Simulation summary

crystal & symmetry & method & remark & result \\
\hline
PbSnTe₂ & R3m, rhombohedral & r2SCAN + spin-orbit coupling & The undoped crystal's own electrons and holes change the coefficient by 10 μV/K or more up to 10¹⁹ per cm³ at 300 K, up to 10²⁰ at 600 K and up to 10²⁰ at 900 K, and the second set's often at heavier doping and lower temperature too. Those values, of which some even have their sign reversed, hang on the gap, and on giving electrons and holes the same relaxation time. r2SCAN usually makes a gap too narrow. HSE06 gives these bands a gap of 0.16 eV & thermoelectric power of the undoped crystal at 600 K with density-of-states scattering 0 μV/K \\
Sb₃SeS₃ & P1̄, triclinic & r2SCAN + spin-orbit coupling & The undoped crystal's own electrons and holes change the coefficient by 10 μV/K or more up to 10²¹ per cm³ at 300 K, up to 10²¹ at 600 K and up to 10²¹ at 900 K, and the second set's often at heavier doping and lower temperature too. Those values, of which some even have their sign reversed, hang on the overlap, and on giving electrons and holes the same relaxation time. r2SCAN can close a real gap. HSE06 gives these bands no gap & thermoelectric power of the undoped crystal at 300 K with density-of-states scattering -1 μV/K \\
Ag₃SbSe₄ & I4̄2m, tetragonal & HSE06 + spin-orbit coupling & - & thermoelectric power of the undoped crystal at 300 K with density-of-states scattering -744 μV/K; thermoelectric power of the undoped crystal at 600 K with density-of-states scattering -355 μV/K; thermoelectric power of the undoped crystal at 900 K with density-of-states scattering -227 μV/K \\
AgPSe₃ & C2/m, monoclinic & HSE06 + spin-orbit coupling & - & thermoelectric power of the undoped crystal at 900 K with density-of-states scattering -356 μV/K \\
MoNiP8 & P-31c & r2SCAN + spin-orbit coupling & The undoped crystal's own electrons and holes change the coefficient by 10 μV/K or more up to 10²¹ per cm³ at 300 K, up to 10²¹ at 600 K and up to 10²¹ at 900 K, and the second set's often at heavier doping and lower temperature too. Those values hang on the overlap, and on giving electrons and holes the same relaxation time. r2SCAN can close a real gap & thermoelectric power of the undoped crystal at 900 K with density-of-states scattering -3 μV/K \\
NbNiTe5 & Cmcm & r2SCAN + spin-orbit coupling & The undoped crystal's own electrons and holes change the coefficient by 10 μV/K or more up to 10²¹ per cm³ at 300 K, up to 10²¹ at 600 K and up to 10²¹ at 900 K, and the second set's often at heavier doping and lower temperature too. Those values, of which some even have their sign reversed, hang on the overlap, and on giving electrons and holes the same relaxation time. r2SCAN can close a real gap. HSE06 gives these bands no gap & thermoelectric power of the undoped crystal at 300 K with density-of-states scattering 2 μV/K \\
Cu2MoTe4 & I-42m & HSE06 + spin-orbit coupling & - & thermoelectric power of the undoped crystal at 600 K with density-of-states scattering 508 μV/K; thermoelectric power of the undoped crystal at 900 K with density-of-states scattering 373 μV/K \\
Nb4AlC3 & P63/mmc & r2SCAN + spin-orbit coupling & The undoped crystal's own electrons and holes change the coefficient by 10 μV/K or more up to 10²¹ per cm³ at 300 K, up to 10²¹ at 600 K and up to 10²¹ at 900 K, and the second set's often at heavier doping and lower temperature too. Those values, of which some even have their sign reversed, hang on the overlap, and on giving electrons and holes the same relaxation time. r2SCAN can close a real gap. HSE06 gives these bands no gap & thermoelectric power of the undoped crystal at 300 K with density-of-states scattering 1 μV/K; thermoelectric power of the undoped crystal at 600 K with density-of-states scattering -4 μV/K; thermoelectric power of the undoped crystal at 900 K with density-of-states scattering -7 μV/K \\